Relaxed structures from a DFT study of C on Si's site near the interface of nitrided SiO2 on 4H-SiC(11-20)

They can include metastable forms and reference structures, such as a clean host or a free molecule. Learned potentials proposed many of the starting structures, and made any amorphous part.

A periodic cell (C137H8N24O120Si213, charge -1, net moment 1 μB), relaxed in HSE06:
502
Lattice="10.6618 10.0772 0 -10.6618 10.0772 0 0.2082 1.0451 27.3764" pbc="T T T"
Si -8.029 10.246 0.621
Si 2.632 10.246 0.617
C -7.94 12.207 0.584
C 2.721 12.207 0.582
Si 0.948 2.881 0.659
Si -0.71 5.386 0.696
Si -4.464 7.815 0.732
Si 6.2 7.815 0.731
C -4.361 9.689 0.719
C 6.303 9.689 0.719
Si -2.65 10.481 0.742
Si 8.013 10.481 0.744
Si 0.948 12.959 0.658
Si -0.71 15.465 0.696
Si 4.591 5.284 0.802
Si 0.939 7.842 0.787
Si -4.4 12.929 0.805
Si 6.261 12.929 0.804
Si 4.589 15.36 0.802
Si 0.939 17.919 0.792
N -4.453 4.602 0.917
N 0.874 4.642 0.869
N -6.033 7.034 0.929
N 4.63 7.034 0.927
N -0.647 7.134 0.916
N -9.655 9.604 0.873
N 1.006 9.603 0.869
N -2.816 12.228 0.929
N 7.845 12.227 0.93
N -4.451 14.68 0.917
N 0.874 14.72 0.87
N -0.646 17.212 0.92
C 0.037 2.126 2.147
C -1.729 4.666 2.133
C -7.043 9.656 2.142
C 3.619 9.656 2.14
C 0.038 12.203 2.146
C -1.728 14.744 2.134
Si 0.075 0.237 2.189
Si -1.754 2.775 2.191
C 3.58 4.639 2.236
Si -3.499 5.281 2.214
Si 1.817 5.271 2.218
C -3.454 7.169 2.166
C 1.878 7.151 2.23
C 7.209 7.169 2.166
Si -7.013 7.749 2.227
Si 3.649 7.75 2.223
Si -1.679 7.796 2.194
C -1.7 9.699 2.165
C 8.963 9.699 2.169
Si -5.287 10.339 2.216
Si 0.075 10.314 2.186
Si 5.375 10.338 2.216
Si -7.083 12.819 2.219
Si 3.579 12.819 2.218
Si -1.753 12.853 2.191
C 3.579 14.716 2.236
Si 1.816 15.348 2.22
Si -3.498 15.359 2.214
C 1.878 17.229 2.236
Si -1.678 17.874 2.198
C -5.32 12.221 2.261
C 5.342 12.22 2.261
Si 0.914 2.749 3.734
Si -0.842 5.281 3.734
Si -4.363 7.795 3.744
Si 6.301 7.796 3.744
C -4.376 9.688 3.737
C 0.938 9.685 3.749
C 6.286 9.688 3.738
Si -7.945 10.293 3.724
Si -2.594 10.324 3.742
Si 2.718 10.293 3.721
Si 8.068 10.323 3.746
C -7.973 12.192 3.737
C 2.689 12.192 3.737
Si 0.915 12.827 3.733
Si -0.841 15.359 3.736
C 0.932 4.642 3.756
C -4.379 4.658 3.769
Si 4.494 5.272 3.774
C -6.143 7.172 3.78
C -0.83 7.182 3.757
C 4.52 7.173 3.776
Si 0.958 7.791 3.763
C -9.725 9.685 3.753
C -2.601 12.226 3.758
C 8.061 12.226 3.759
Si -4.393 12.842 3.774
Si 6.269 12.842 3.775
C -4.378 14.736 3.768
C 0.933 14.72 3.759
Si 4.493 15.349 3.775
C -0.829 17.259 3.763
Si 0.958 17.869 3.769
Si 0.058 0.237 5.295
C 0.046 2.131 5.281
Si -1.726 2.759 5.297
C -1.725 4.649 5.275
C 3.602 4.638 5.294
Si -3.499 5.281 5.298
Si 1.826 5.271 5.291
C -3.486 7.175 5.282
C 1.844 7.168 5.29
C 7.178 7.175 5.281
Si -7.043 7.794 5.303
Si -1.712 7.798 5.291
Si 3.621 7.794 5.299
C -7.05 9.683 5.271
C -1.718 9.686 5.279
C 3.614 9.684 5.269
C 8.944 9.687 5.284
Si -5.271 10.313 5.279
Si 0.058 10.314 5.29
Si 5.394 10.314 5.281
C -5.285 12.208 5.292
C 0.047 12.208 5.28
C 5.378 12.209 5.293
Si -7.066 12.825 5.283
Si -1.725 12.837 5.295
Si 3.597 12.825 5.283
C -1.724 14.726 5.277
C 3.602 14.715 5.297
Si 1.825 15.348 5.295
Si -3.497 15.359 5.297
C 1.841 17.246 5.3
Si -1.711 17.876 5.299
Si 0.937 2.754 6.823
C -4.39 4.647 6.827
C 0.94 4.643 6.821
Si -0.832 5.278 6.817
Si 4.497 5.274 6.828
C -6.16 7.17 6.837
C -0.824 7.171 6.819
C 4.508 7.17 6.829
Si -4.384 7.796 6.819
Si 0.952 7.794 6.823
Si 6.283 7.797 6.817
C -9.718 9.684 6.833
C -4.387 9.684 6.812
C 0.947 9.683 6.826
C 6.277 9.685 6.815
Si -7.944 10.314 6.821
Si -2.61 10.317 6.818
Si 2.722 10.314 6.819
Si 8.054 10.317 6.827
C -7.95 12.207 6.821
C -2.618 12.211 6.825
C 2.713 12.207 6.822
C 8.045 12.212 6.827
Si -4.395 12.835 6.824
Si 0.938 12.832 6.82
Si 6.269 12.835 6.828
C -4.389 14.724 6.825
C 0.94 14.72 6.826
Si -0.832 15.356 6.821
Si 4.494 15.351 6.833
C -0.826 17.249 6.832
Si 0.948 17.872 6.836
C -1.724 4.646 8.35
C -3.493 7.171 8.346
C 1.846 7.17 8.345
C 7.174 7.171 8.342
C -1.718 9.681 8.349
Si -5.281 10.315 8.347
C -5.287 12.208 8.346
C 0.049 2.132 8.357
Si -1.727 2.755 8.366
C 3.607 4.644 8.356
Si -3.498 5.278 8.36
Si 1.832 5.275 8.355
Si -7.055 7.796 8.373
Si -1.714 7.794 8.352
Si 3.619 7.796 8.365
C -7.057 9.685 8.358
C 3.613 9.685 8.355
C 8.943 9.684 8.361
Si 0.058 10.313 8.369
Si 5.39 10.319 8.354
C 0.049 12.205 8.352
C 5.377 12.212 8.351
Si -7.062 12.832 8.364
Si -1.727 12.83 8.362
Si 3.603 12.832 8.365
C -1.725 14.719 8.351
C 3.602 14.722 8.361
Si -3.497 15.356 8.357
Si 1.827 15.353 8.364
C 1.833 17.248 8.367
Si -1.715 17.873 8.371
Si 0.055 20.392 8.382
Si 0.927 2.752 9.905
C 0.942 4.644 9.883
C -4.393 4.651 9.889
Si -0.833 5.279 9.887
Si 4.503 5.278 9.888
C -6.169 7.175 9.912
C -0.811 7.172 9.873
C 4.52 7.174 9.895
Si -4.386 7.795 9.882
Si 0.968 7.794 9.882
Si 6.292 7.801 9.878
C -9.722 9.686 9.928
C -4.389 9.679 9.869
C 0.953 9.681 9.911
C 6.283 9.688 9.875
Si -7.95 10.313 9.909
Si -2.612 10.307 9.886
Si 2.731 10.31 9.906
Si 8.062 10.317 9.912
C -7.955 12.21 9.903
C -2.625 12.197 9.889
C 2.71 12.207 9.905
C 8.043 12.214 9.895
Si -4.399 12.83 9.878
Si 0.932 12.824 9.896
Si 6.268 12.837 9.886
C -4.389 14.719 9.883
C 0.934 14.713 9.89
Si -0.842 15.346 9.895
Si 4.493 15.355 9.896
C -0.828 17.241 9.908
Si 0.942 17.874 9.909
C 0.039 2.14 11.438
Si -1.746 2.767 11.446
C -1.733 4.66 11.418
C 3.625 4.655 11.418
Si -3.511 5.288 11.426
Si 1.844 5.276 11.408
C -3.485 7.182 11.399
C 1.877 7.178 11.394
C 7.181 7.172 11.389
Si -1.693 7.792 11.406
C -7.062 9.69 11.448
C -1.72 9.679 11.418
C 3.627 9.69 11.444
C 8.936 9.693 11.445
Si -5.276 10.309 11.399
Si 5.419 10.319 11.42
C -5.288 12.205 11.395
C 0.039 12.191 11.422
C 5.379 12.225 11.408
Si -7.07 12.837 11.444
Si -1.748 12.797 11.438
Si 3.594 12.838 11.446
C -1.749 14.683 11.415
C 3.609 14.733 11.424
Si 1.821 15.343 11.426
Si -3.513 15.351 11.423
C 1.799 17.251 11.449
Si -1.712 17.886 11.447
Si -7.065 7.796 11.46
Si 3.664 7.795 11.451
Si 0.058 10.296 11.462
Si 0.043 20.389 11.498
C 0.945 4.654 12.938
Si -0.811 5.29 12.933
C -0.759 7.175 12.927
Si 1.014 7.782 12.945
C -4.374 9.679 12.934
C 6.328 9.698 12.949
Si -4.419 12.813 12.944
Si -0.827 15.296 12.922
Si 0.902 2.758 13.001
Si 4.492 5.279 12.981
C -6.123 7.173 13.008
C 4.615 7.163 13.025
Si -4.35 7.789 12.956
Si 6.408 7.798 12.979
Si -7.979 10.334 12.995
Si -2.594 10.274 12.981
Si 2.715 10.328 12.984
C -7.99 12.224 13.014
C -2.651 12.165 13.002
C 2.669 12.21 13.02
C 8.008 12.277 12.979
Si 0.894 12.775 12.989
Si 6.257 12.869 12.952
C -4.405 14.69 12.979
C 0.929 14.673 12.955
C 6.253 14.757 12.998
Si 4.471 15.37 12.984
C -0.872 17.199 13.027
Si 0.925 17.883 13.033
C 0.96 9.665 13.055
Si 8.113 10.369 13.05
C 0.931 19.77 13.092
N -3.333 7.141 14.243
N 2.043 7.108 14.202
N -5.44 12.201 14.228
N 5.229 12.222 14.225
N -3.159 17.076 14.159
N 1.999 17.172 14.241
C -1.756 17.4 14.239
N -0.002 2.136 14.35
N 3.496 4.62 14.288
N -1.648 9.568 14.317
Si 5.359 10.456 14.345
N -0.082 12.044 14.29
N 3.48 14.696 14.29
Si -3.407 5.383 14.435
Si 1.891 5.378 14.377
Si -1.721 7.809 14.4
N 8.987 10.006 14.399
Si -5.324 10.443 14.351
Si -7.018 12.945 14.443
Si 3.651 12.945 14.444
Si -3.405 15.36 14.418
Si 1.869 15.437 14.385
Si -1.649 2.754 14.498
C -1.657 4.685 14.509
Si -7.093 7.82 14.469
Si 3.614 7.824 14.461
C -7.022 9.684 14.465
C 3.658 9.687 14.453
Si -0.056 10.303 14.538
Si -1.672 12.768 14.495
C -1.67 14.634 14.495
Si 10.558 10.431 14.579
H -7.533 10.045 15.366
H 3.152 10.038 15.36
O -1.16 17.091 15.45
O -4.33 10.106 15.572
O 6.285 10.099 15.597
O 0.926 5.181 15.693
O -1.013 7.121 15.714
O 0.888 15.213 15.688
O -4.19 4.956 15.785
H -2.244 12.259 15.759
H 8.406 12.436 15.782
O -4.211 14.989 15.77
Si -0.723 15.534 15.817
Si -0.678 5.508 15.873
O -6.495 7.327 15.898
O 4.174 7.341 15.909
O -7.496 12.6 15.979
O 3.161 12.597 15.978
O 0.438 9.892 16.068
O 0.507 20.054 16.081
O 4.156 4.682 17.107
O 4.165 14.757 17.097
Si -4.285 10.01 17.151
Si 6.386 10.008 17.164
Si -4.924 15.121 17.192
Si 5.743 15.134 17.199
O -1.104 5.086 17.381
Si -6.04 7.594 17.418
Si 4.641 7.593 17.429
Si -7.325 13.4 17.39
Si 3.349 13.398 17.389
O -1.131 15.242 17.358
O -5.539 9.115 17.618
O -2.91 9.336 17.595
O 7.756 9.336 17.608
O 5.841 6.553 17.739
O 5.138 9.108 17.657
Si 0.535 9.965 17.698
Si 0.539 20.075 17.7
O -4.838 6.566 17.755
O -4.263 11.482 17.764
O 6.407 11.484 17.774
O 1.908 3.578 18.067
O 0.434 11.513 18.114
O 1.918 13.656 18.062
O 0.396 1.45 18.179
O -4.252 14.072 18.213
O 6.413 14.082 18.218
O -8.716 9.441 18.292
O 1.941 9.396 18.259
O 3.437 7.319 18.473
O -6.442 12.59 18.491
O 4.229 12.595 18.495
O 3.415 17.412 18.457
O -0.585 19.244 18.548
O -0.598 9.172 18.557
Si -4.836 12.647 18.69
Si 5.838 12.653 18.692
Si -0.794 15.135 18.931
Si 0.949 2.688 19.018
Si -0.786 5.048 18.957
Si -2.145 9.301 19.006
Si 8.533 9.302 19.004
Si 0.942 12.758 18.983
O 0.434 6.062 19.311
Si -7.924 8.503 19.341
Si 2.743 8.489 19.337
O -0.369 13.63 19.338
O 0.445 16.113 19.314
O -0.337 3.571 19.427
O -2.767 8.048 19.81
O -2.752 18.127 19.814
O -2.043 5.518 19.876
O -2.404 10.607 19.94
O 8.269 10.604 19.95
O -2.04 15.591 19.87
O -6.718 9.293 20.071
O 3.926 9.307 20.066
O -4.36 12.423 20.201
O 6.317 12.436 20.204
O -8.853 12.304 20.304
O 1.762 12.298 20.295
O 1.79 7.898 20.509
O 1.796 17.964 20.509
Si 0.657 6.785 20.742
Si 0.667 16.847 20.741
Si -2.227 6.873 20.759
Si -2.22 16.947 20.756
Si -3.466 11.304 20.95
Si 7.203 11.306 20.948
O -0.762 7.398 21.236
O -0.751 17.458 21.237
O -4.525 10.173 21.448
O 6.127 10.185 21.439
Si -6.104 9.789 21.47
Si 4.549 9.803 21.461
Si 2.332 11.938 21.746
O -6.926 11.123 21.821
O 3.721 11.137 21.802
Si -8.307 11.936 21.758
O 1.026 5.708 21.9
O 1.035 15.774 21.904
O -3.195 6.623 22.021
O -3.189 16.696 22.017
O -2.623 12.064 22.109
O 8.04 12.061 22.118
O -6.348 8.612 22.55
O 4.31 8.627 22.545
O -9.477 11.075 22.488
O 1.173 11.068 22.481
O 2.658 13.251 22.641
O -0.99 4.128 22.667
O -7.978 13.248 22.652
O -0.989 14.201 22.662
Si -2.347 3.287 23.044
Si -2.349 13.365 23.04
O -3.667 14.311 22.952
O 6.996 14.311 22.954
Si 0.179 5.162 23.17
Si 0.179 15.235 23.17
Si -3.818 5.814 23.29
Si -3.818 15.893 23.285
O 5.31 6.337 23.543
O -5.352 6.329 23.555
Si -5.72 7.902 23.849
Si 4.941 7.91 23.84
O -0.469 6.373 23.991
O -0.473 16.446 23.99
O -4.267 8.541 24.078
O 6.394 8.547 24.074
Si -9.636 10.863 24.08
Si 1.02 10.858 24.075
Si 2.326 3.402 24.209
O 1.208 4.547 24.241
Si 2.32 13.476 24.204
O 1.202 14.62 24.249
O -0.528 10.741 24.448
O -8.76 9.604 24.543
O 1.897 9.6 24.537
O 10.139 10.743 24.451
O -2.097 12.863 24.565
O 8.568 12.865 24.57
O -2.962 6.003 24.661
O -2.966 16.081 24.66
O 1.653 12.144 24.825
O -9.008 12.151 24.832
O -3.1 10.524 25.032
O 7.565 10.526 25.033
Si -1.557 6.668 25.126
O -6.661 8.239 25.136
O 4 8.242 25.129
O -1.773 8.266 25.068
O -7.062 13.836 25.116
O 3.596 13.832 25.111
Si -1.56 16.745 25.124
O -1.774 18.343 25.064
Si -3.228 8.937 25.218
Si 7.434 8.939 25.215
Si -1.774 11.42 25.202
Si 8.891 11.421 25.205
Si -7.817 9.184 25.783
Si 2.843 9.183 25.777
O -1.122 6.132 26.59
O -3.753 8.406 26.642
O 6.909 8.408 26.639
O -7.274 10.496 26.632
O 3.385 10.496 26.627
Si -6.619 14.074 26.646
Si 4.042 14.073 26.642
O -1.124 16.212 26.59
H 0.42 3.619 26.797
O 1.887 8.378 26.804
O -1.503 11.414 26.788
O 9.161 11.413 26.791
H 0.419 13.698 26.796
O 1.888 18.455 26.809
O 4.115 5.621 26.871
O -5.07 13.553 26.852
O 5.591 13.553 26.851
O 4.114 15.697 26.869
H -4.692 11.079 27.205
H 5.972 11.079 27.205

A periodic cell (C137H8N24O120Si213, charge -2), relaxed in HSE06:
502
Lattice="10.6618 10.0772 0 -10.6618 10.0772 0 0.2082 1.0451 27.3764" pbc="T T T"
Si -8.03 10.245 0.618
Si 2.632 10.243 0.616
C -7.942 12.207 0.583
C 2.72 12.206 0.58
Si 0.947 2.882 0.66
Si -0.713 5.387 0.696
Si -4.466 7.815 0.732
Si 6.198 7.814 0.728
C -4.363 9.689 0.721
C 6.299 9.69 0.714
Si -2.653 10.482 0.748
Si 8.01 10.482 0.738
Si 0.947 12.959 0.658
Si -0.712 15.463 0.696
Si 4.588 5.283 0.803
Si 0.939 7.84 0.79
Si -4.404 12.929 0.807
Si 6.26 12.93 0.803
Si 4.587 15.36 0.801
Si 0.94 17.918 0.789
N -4.454 4.604 0.916
N 0.872 4.643 0.87
N -6.035 7.034 0.927
N 4.627 7.034 0.925
N -0.648 7.135 0.915
N -9.656 9.603 0.868
N 1.005 9.602 0.868
N -2.819 12.228 0.932
N 7.844 12.229 0.926
N -4.454 14.68 0.917
N 0.873 14.72 0.87
N -0.646 17.212 0.913
C 0.037 2.128 2.146
C -1.731 4.668 2.133
C -7.045 9.658 2.141
C 3.617 9.658 2.138
C 0.036 12.205 2.146
C -1.73 14.745 2.134
Si 0.074 0.237 2.186
Si -1.755 2.777 2.19
C 3.578 4.641 2.236
Si -3.501 5.284 2.215
Si 1.815 5.272 2.221
C -3.455 7.171 2.165
C 1.876 7.153 2.234
C 7.207 7.17 2.161
Si -7.015 7.751 2.226
Si -1.681 7.798 2.196
Si 3.648 7.751 2.224
C -1.701 9.7 2.169
C 8.961 9.701 2.159
Si -5.289 10.34 2.219
Si 0.073 10.315 2.187
Si 5.373 10.34 2.212
Si -7.084 12.821 2.221
Si 3.577 12.82 2.217
Si -1.756 12.855 2.194
C 3.578 14.718 2.235
Si 1.814 15.349 2.221
Si -3.5 15.36 2.215
C 1.877 17.23 2.233
Si -1.679 17.874 2.193
C -5.321 12.222 2.263
C 5.341 12.222 2.257
Si 0.914 2.752 3.736
Si -0.842 5.284 3.736
Si -4.364 7.799 3.746
Si 6.299 7.799 3.741
C -9.725 9.687 3.748
C -4.378 9.691 3.74
C 0.935 9.688 3.749
C 6.284 9.692 3.731
Si -7.946 10.296 3.724
Si -2.596 10.327 3.748
Si 2.715 10.296 3.721
Si 8.067 10.326 3.738
C -7.974 12.195 3.739
C 2.687 12.195 3.735
Si 0.913 12.83 3.736
Si -0.843 15.361 3.739
C 0.931 4.645 3.758
C -4.38 4.662 3.768
Si 4.493 5.275 3.777
C -6.144 7.176 3.778
C -0.832 7.185 3.759
C 4.518 7.175 3.775
Si 0.956 7.795 3.767
C -2.603 12.229 3.762
C 8.059 12.229 3.756
Si -4.394 12.845 3.779
Si 6.268 12.845 3.773
C -4.38 14.738 3.769
C 0.931 14.723 3.759
Si 4.491 15.352 3.776
C -0.831 17.262 3.756
Si 0.956 17.871 3.768
Si 0.057 0.24 5.292
C 0.046 2.135 5.281
Si -1.727 2.763 5.296
C 3.601 4.642 5.298
C -1.725 4.654 5.276
Si -3.499 5.286 5.3
Si 1.825 5.275 5.296
C -3.487 7.18 5.282
C 1.84 7.172 5.293
C 7.175 7.179 5.274
Si -7.044 7.798 5.304
Si -1.714 7.803 5.296
Si 3.619 7.798 5.3
C -7.05 9.687 5.271
C -1.72 9.691 5.284
C 3.61 9.688 5.265
C 8.943 9.691 5.27
Si -5.271 10.318 5.285
Si 0.055 10.319 5.293
Si 5.39 10.319 5.275
C -5.285 12.213 5.297
C 0.044 12.212 5.281
C 5.375 12.214 5.288
Si -7.066 12.829 5.288
Si -1.728 12.842 5.303
Si 3.594 12.83 5.283
C -1.726 14.731 5.281
C 3.6 14.72 5.295
Si -3.499 15.363 5.302
Si 1.822 15.353 5.298
C 1.841 17.25 5.296
Si -1.712 17.878 5.295
Si 0.937 2.758 6.826
C 0.94 4.648 6.826
C -4.39 4.654 6.826
Si -0.832 5.284 6.822
Si 4.496 5.279 6.836
C -6.16 7.177 6.835
C -0.827 7.178 6.822
C 4.503 7.176 6.827
Si -4.385 7.802 6.822
Si 0.948 7.8 6.828
Si 6.28 7.802 6.813
C -9.716 9.688 6.827
C -4.386 9.69 6.817
C 0.942 9.688 6.827
C 6.273 9.691 6.802
Si -7.943 10.318 6.824
Si -2.611 10.324 6.828
Si 2.717 10.32 6.817
Si 8.052 10.321 6.812
C -7.948 12.212 6.826
C -2.618 12.218 6.834
C 2.709 12.213 6.819
C 8.043 12.218 6.822
Si -4.395 12.841 6.835
Si 0.934 12.839 6.825
Si 6.266 12.842 6.824
C -4.39 14.729 6.829
C 0.937 14.726 6.827
Si -0.836 15.364 6.831
Si 4.493 15.358 6.833
C -0.828 17.255 6.821
Si 0.946 17.875 6.835
C -3.492 7.18 8.347
C 1.838 7.175 8.349
C 7.169 7.178 8.327
C 3.604 9.692 8.349
C 8.942 9.691 8.33
Si 5.381 10.325 8.34
C 5.372 12.22 8.342
C 0.049 2.136 8.357
Si -1.728 2.763 8.364
C 3.607 4.65 8.364
C -1.722 4.653 8.351
Si -3.498 5.287 8.361
Si 1.833 5.28 8.365
Si -7.056 7.802 8.375
Si -1.716 7.801 8.36
Si 3.612 7.801 8.367
C -7.052 9.692 8.359
C -1.721 9.69 8.359
Si -5.277 10.323 8.356
Si 0.054 10.321 8.376
C -5.283 12.214 8.358
C 0.046 12.213 8.357
Si -7.058 12.838 8.374
Si -1.728 12.845 8.379
Si 3.598 12.841 8.365
C -1.725 14.73 8.364
C 3.601 14.73 8.358
Si -3.498 15.363 8.368
Si 1.822 15.362 8.368
C 1.834 17.255 8.362
Si -1.714 17.875 8.373
Si 0.054 20.394 8.375
Si 0.934 2.753 9.907
C 0.944 4.644 9.894
C -4.392 4.66 9.886
Si -0.833 5.274 9.898
Si 4.507 5.284 9.902
C -6.159 7.184 9.906
C -0.817 7.171 9.882
C 4.507 7.181 9.891
Si -4.381 7.806 9.887
Si 0.962 7.795 9.892
Si 6.286 7.802 9.864
C -9.709 9.687 9.912
C -4.384 9.694 9.88
C 0.943 9.685 9.916
C 6.273 9.696 9.852
Si -7.941 10.316 9.912
Si -2.606 10.327 9.904
Si 2.717 10.319 9.901
Si 8.055 10.329 9.863
C -7.947 12.215 9.914
C -2.618 12.219 9.913
C 2.704 12.216 9.901
C 8.033 12.225 9.885
Si -4.395 12.845 9.897
Si 0.926 12.842 9.903
Si 6.261 12.848 9.877
C -4.386 14.724 9.894
C 0.932 14.727 9.891
Si -0.846 15.383 9.92
Si 4.494 15.365 9.894
C -0.844 17.266 9.9
Si 0.925 17.871 9.91
C 0.044 2.128 11.429
C -1.735 4.636 11.429
C 3.634 4.661 11.439
Si -3.505 5.285 11.426
Si 1.845 5.261 11.432
C -3.477 7.184 11.402
C 1.862 7.172 11.406
C 7.157 7.17 11.35
Si -1.691 7.801 11.418
C -1.718 9.693 11.436
C 3.604 9.698 11.433
C 8.951 9.737 11.353
Si -5.264 10.332 11.417
Si 5.388 10.333 11.384
C -5.274 12.235 11.429
C 0.042 12.21 11.431
C 5.37 12.235 11.393
Si 3.587 12.85 11.444
C 3.615 14.74 11.417
Si -3.503 15.376 11.439
Si 1.824 15.354 11.428
C 1.824 17.253 11.432
Si -1.748 2.731 11.452
Si -7.052 7.799 11.457
Si 3.652 7.798 11.454
C -7.05 9.698 11.453
Si 0.057 10.316 11.474
Si -7.065 12.846 11.464
Si -1.738 12.847 11.471
C -1.728 14.735 11.462
Si -1.761 17.941 11.523
Si 0.052 20.38 11.462
Si -0.812 5.272 12.942
C -0.76 7.163 12.938
Si 6.415 7.833 12.932
C -4.361 9.693 12.945
C 6.271 9.715 12.896
Si 8.066 10.231 12.933
Si 6.255 12.839 12.949
Si 0.872 2.686 13.015
C 0.933 4.608 12.968
Si 4.525 5.308 13.003
C -6.1 7.171 13.003
C 4.597 7.187 13.012
Si -4.339 7.797 12.96
Si 1.01 7.787 12.96
Si -7.966 10.327 13.004
Si -2.586 10.31 13.006
Si 2.709 10.342 12.985
C -8 12.215 13.037
C -2.633 12.21 13.039
C 2.664 12.227 13.02
C 8.005 12.186 13.002
Si 0.887 12.817 13
Si -4.389 12.882 12.988
C 0.934 14.72 12.956
C 6.272 14.736 12.991
C -4.35 14.774 13.04
Si -0.819 15.411 13.01
Si 4.488 15.364 12.975
C -0.813 17.299 13.008
Si 0.96 17.851 13.021
C 0.955 9.676 13.067
C 0.953 19.738 13.062
C -1.984 18.123 13.622
N -3.326 7.13 14.247
N 2.034 7.103 14.216
N 8.987 9.437 14.184
N -5.433 12.223 14.242
N 5.228 12.217 14.224
N 2.039 17.156 14.239
N -3.14 17.307 14.155
N -0.13 1.932 14.291
N 3.501 4.627 14.294
N -1.644 9.572 14.332
Si 5.357 10.455 14.328
N -0.086 12.077 14.299
N 3.523 14.692 14.279
Si -3.411 5.371 14.437
Si 1.895 5.37 14.385
Si -1.717 7.81 14.408
Si -5.318 10.461 14.355
Si 3.655 12.951 14.444
Si 1.9 15.418 14.412
Si -1.687 2.727 14.493
C -1.659 4.65 14.523
Si -7.072 7.809 14.472
Si 3.615 7.827 14.457
C -7.008 9.681 14.47
C 3.656 9.692 14.455
Si -0.063 10.339 14.548
Si -1.653 12.878 14.536
Si -7.012 12.955 14.451
Si -3.269 15.582 14.474
Si -0.133 20.287 14.528
C -1.597 14.757 14.581
H -7.521 10.036 15.373
H 3.152 10.052 15.36
O -4.33 10.113 15.578
O 6.338 10.105 15.553
O 0.926 5.159 15.703
O -1.015 7.1 15.717
O 1.043 15.01 15.72
O -4.191 4.934 15.786
H -2.232 12.339 15.785
H 8.378 12.339 15.764
O -4.171 15.19 15.773
Si -0.675 5.492 15.881
O -6.455 7.331 15.901
O 4.177 7.35 15.91
O -7.494 12.608 15.987
O 3.163 12.597 15.976
Si -0.538 15.558 16.019
O 0.433 9.921 16.079
O -0.686 17.084 16.094
O 0.405 19.976 16.061
O 4.189 4.692 17.09
Si 6.409 10.008 17.128
O 4.167 14.749 17.118
Si -4.271 10.01 17.154
Si 5.746 15.118 17.205
Si -4.895 15.177 17.186
O -1.103 5.07 17.387
Si -6.01 7.585 17.424
Si 4.634 7.621 17.43
Si -7.294 13.415 17.391
Si 3.345 13.386 17.391
O -0.978 14.763 17.421
O -5.513 9.107 17.639
O 5.136 9.143 17.624
O -2.894 9.329 17.585
O 7.764 9.32 17.591
Si 0.525 9.983 17.707
O 6.457 11.49 17.728
Si 0.517 20.002 17.677
O -4.809 6.552 17.754
O 5.811 6.584 17.81
O -4.238 11.479 17.77
O 0.456 1.406 18.115
O 1.936 3.571 18.076
O 1.942 13.61 18.128
O -8.722 9.366 18.226
O 0.394 11.516 18.162
O -4.217 14.086 18.164
O 6.424 14.071 18.226
O 1.939 9.434 18.27
O 3.421 7.36 18.468
O -6.404 12.613 18.493
O 4.254 12.557 18.46
O 3.459 17.388 18.476
O -0.589 9.145 18.554
O -0.584 19.241 18.598
Si 5.855 12.627 18.667
Si -4.795 12.672 18.669
Si 0.969 2.642 18.981
Si -0.771 5.008 18.96
Si 8.523 9.245 18.996
Si -2.137 9.277 18.998
Si -0.739 14.983 18.981
Si 0.992 12.7 19.064
O 0.449 6.019 19.321
Si -7.936 8.473 19.317
Si 2.733 8.52 19.343
O 0.452 16.047 19.313
O -0.328 3.517 19.391
O -0.246 13.565 19.618
O -2.759 8.012 19.787
O -2.761 18.054 19.781
O -2.024 5.477 19.888
O -2.396 10.576 19.941
O -2.021 15.506 19.856
O 8.25 10.54 19.955
O -6.769 9.315 20.059
O 3.911 9.336 20.087
O 6.309 12.381 20.185
O -4.306 12.453 20.181
O 1.895 12.142 20.287
O -8.854 12.261 20.287
O 1.781 7.9 20.502
O 1.78 17.94 20.483
Si -2.22 6.847 20.747
Si 0.664 6.771 20.738
Si 0.663 16.807 20.717
Si -2.218 16.871 20.717
Si -3.454 11.303 20.931
Si 7.2 11.265 20.943
O -0.759 7.379 21.227
O -0.762 17.402 21.217
Si -6.119 9.791 21.446
O -4.542 10.185 21.406
Si 4.561 9.76 21.494
O 6.136 10.148 21.467
Si -8.317 11.923 21.75
O -6.93 11.122 21.839
Si 2.372 11.877 21.783
O 1.034 5.706 21.909
O 3.75 11.071 21.945
O 1.054 15.768 21.91
O -3.191 6.612 22.012
O -3.196 16.64 21.985
O -2.61 12.038 22.11
O 8.04 12.049 22.097
O 4.327 8.539 22.528
O -6.338 8.605 22.525
O 1.17 11.048 22.501
O -9.488 11.065 22.482
O -8.002 13.244 22.641
O 2.665 13.222 22.643
O -0.988 4.117 22.658
O -0.992 14.206 22.671
O 6.996 14.302 22.939
Si -2.349 3.273 23.024
Si -2.336 13.343 23.037
O -3.668 14.271 22.961
Si 0.177 5.153 23.167
Si 0.189 15.231 23.166
Si -3.818 5.804 23.279
Si -3.804 15.857 23.273
O -5.35 6.327 23.543
O 5.326 6.292 23.566
Si -5.72 7.901 23.831
Si 4.951 7.864 23.847
O -0.477 6.361 23.99
O -0.442 16.448 23.997
O -4.267 8.54 24.07
O 6.398 8.518 24.073
Si 1.027 10.839 24.093
Si -9.642 10.854 24.074
Si 2.319 3.394 24.203
O 1.201 4.538 24.245
Si 2.323 13.458 24.204
O 1.203 14.598 24.245
O 10.133 10.733 24.447
O -8.765 9.597 24.539
O 1.91 9.581 24.544
O -0.517 10.712 24.476
O -2.075 12.844 24.562
O 8.559 12.851 24.552
O -2.938 16.059 24.639
O -2.968 5.99 24.656
O -9.013 12.141 24.826
O 1.662 12.127 24.838
O -3.096 10.516 25.036
O 7.56 10.51 25.021
Si -1.564 6.656 25.124
O -6.662 8.242 25.118
O 4.008 8.221 25.132
O -1.78 8.254 25.066
O -7.07 13.829 25.113
O 3.598 13.826 25.11
Si -1.544 16.735 25.117
O -1.771 18.332 25.065
Si -3.232 8.931 25.216
Si 7.435 8.923 25.212
Si -1.766 11.405 25.21
Si 8.883 11.411 25.194
Si -7.817 9.182 25.776
Si 2.855 9.167 25.784
O -1.126 6.128 26.591
O -3.761 8.404 26.64
O 6.907 8.403 26.638
O -7.275 10.495 26.627
O 3.391 10.484 26.631
Si -6.622 14.072 26.643
Si 4.041 14.072 26.64
O -1.122 16.206 26.59
H 0.42 3.621 26.797
O 1.893 8.369 26.811
O -1.504 11.41 26.796
O 9.151 11.414 26.779
O 5.591 13.554 26.849
H 0.418 13.698 26.796
O 1.892 18.454 26.806
O 4.113 5.619 26.869
O -5.072 13.552 26.853
O 4.113 15.697 26.867
H -4.692 11.081 27.207
H 5.969 11.078 27.199
